DFT results

| compound | symmetry | theory | result |
|---|---|---|---|
| C18H26N2O20Yb2 | P-1 | r²SCAN+rVV10 | hole effective mass m_h* at 10° from the (100) normal 20 m0; m_h* (8° from b) 37 m0 |
| rhombohedral Bi2NiAlO6 | R3, No. 146 | r²SCAN+U | DOS effective mass m_d* of the conduction band 5.2 m0; N_C (300 K) 2.9e+20 cm⁻³; spacing of the two lowest conduction bands in the spin channel of the CBM 3.27 eV; effective mass (holes) 3.7 m0; m*_DOS,h 6.8 m0; effective density of states in the valence band at 300 K 4.4e+20 cm⁻³ |
| cubic Co7Pd | Fm-3m, No. 225 | r²SCAN | bulk elastic modulus 202 GPa |
| Ni3Pd2AuSe8 | R3m | r²SCAN | Curie temperature 121 K; mean-field transition temperature T_MF 146 K; Curie-Weiss temperature θ_CW 146 K; bandwidth of the spin-wave dispersion 253 meV |